When the gas-phase reaction MoO2I2 → MoO2I + I is calculated with a collision-limit estimate on PBE0-D3(BJ) with Lindemann falloff (remark: not checked against measurements), the log10 of an upper bound on the rate constant in s⁻¹ at 300 °C, in 100 Pa of N2 is -10.5. We ran a collision-limit estimate on r2SCAN-D4//PBE0-D3(BJ) with Lindemann falloff on the gas-phase reaction MoH2(EtCp)2 → Mo(EtCp)2 + H2 (remark: not checked against measurements; the products need a change of spin) and found that its log10 of an upper bound on the rate constant in s⁻¹ at 300 °C, in 100 Pa of N2 is 6.6.